Calculations on 1/2[1-10](111) slip in cubic InP in F-43m (shuffle plane, p-type with a carrier density of 10×10²⁰ cm⁻³) with DFT (r2SCAN) yield a length of the slip vector, b of 4.177 Å. With DFT (r2SCAN), we obtain for slip by 1/2[110] on (001) in CoSi2 in Fm-3m (between atomic planes 1.33 Å apart) a length of the slip vector, b of 3.759 Å. Calculations on [010](001) slip in orthorhombic TiSi2 in Fddd (slip between adjacent atomic layers 2.13 Å apart, cell setting with b < a < c) with DFT (r2SCAN) yield a length of the slip vector, b of 4.778 Å. Calculations on 1/2[1-10](111) slip in cubic Cu3Au in Pm-3m (slip between atomic layers 2.12 Å apart, 2% in-plane biaxial tension) with DFT (r2SCAN) yield a length of the slip vector, b of 2.693 Å. Calculations on 1/2[1-10](110) slip in cubic MgO in Fm-3m (in-plane biaxial strain of +2% (positive = tensile)) with DFT (r2SCAN) yield a length of the slip vector, b of 3.032 Å. Calculations on 1/2[1-10](111) slip in cubic CaF2 in Fm-3m (slip plane in the smaller of the interplanar spacings, 0.79 Å) with DFT (r2SCAN) yield a length of the slip vector, b of 3.846 Å. Calculations on slip by 1/2[1-11] on (110) in Ta in Im-3m (under 2% compressive biaxial strain in the plane) with DFT (r2SCAN) yield a length of the slip vector, b of 2.805 Å. Calculations on 1/3[-12-10](10-10) slip in hexagonal BeO in P63mc (glide-plane interlayer distance 1.55 Å, biaxially compressed by 2% parallel to the slip plane) with DFT (r2SCAN) yield a length of the slip vector, b of 2.637 Å. Calculations on slip by 1/3[-12-10] on (10-10) in Ru in P63/mmc (under 2% compressive biaxial strain in the plane) with DFT (r2SCAN) yield a length of the slip vector, b of 2.650 Å. With DFT (r2SCAN), we obtain for slip by 1/3[11-20] on (0001) in ZrB2 in P6/mmm (between atomic planes 1.78 Å apart) a length of the slip vector, b of 3.167 Å. With DFT (r2SCAN), we obtain for 1/2[1-10](111) slip in cubic GaAs in F-43m (shuffle plane, p-type with a carrier density of 10×10²⁰ cm⁻³) a length of the slip vector, b of 4.008 Å. With DFT (r2SCAN), we obtain for slip by 1/6[11-2] on (111) in GaSb in F-43m (in the glide set, under 2% compressive biaxial strain in the plane) a length of the slip vector, b of 2.454 Å.